First-principles data

the second intermediate in the aqueous cleavage of the Hf-O bond of Hf(OSiH3)2(OH)-OSiH3 (a cluster model of a silicate of Hf) by HF2⁻, 3 further explicit waters, etchant at 1 mol/L, a path on which the metal first binds the new group; at this point: with the bond whole and a new group other than water on the metal by ωB97M-V/SMD//B3LYP-D4 → Wiberg bond index of the Hf–O bond to the leaving group 0.59, intrinsic atomic orbital (IAO) charge on the Hf center 1.75 e, IAO atomic charge on the departing O atom -0.99 e
second transition state in the aqueous cleavage of the Hf-O bond of Hf(OH)3-OY(OH)2(H2O) (a cluster model of doped or mixed HfO2) by H2O2 (keeping its O-O bond), 3 further explicit waters, etchant at 1 mol/L, a path on which the metal first binds the new group; at this point: 2 H transfers by ωB97M-V/SMD//B3LYP-D4 → Wiberg bond index of the Hf–O bond to the leaving group 0.51, intrinsic atomic orbital (IAO) charge on the Hf center 1.73 e, IAO atomic charge on the departing O atom -0.83 e